We ran r²SCAN+rVV10 on the reaction MoCp2H2 → MoH(C5H5)2* + H* (MoCp2H2 = bis(cyclopentadienyl)dihydridomolybdenum) at a full inhibitor layer of butanethiol (bound by BuSH → C4H9* + S* + ½ H2; 2.7 per nm²), less one molecule per cell, on bare W(110) (1.48 nm² cell) (remark: the inhibitors move aside, over an unknown barrier) and found that its r‡(Mo–H) for the reacting atoms is 2.18 Å and its r‡(H–W) for the reacting atoms is 1.83 Å.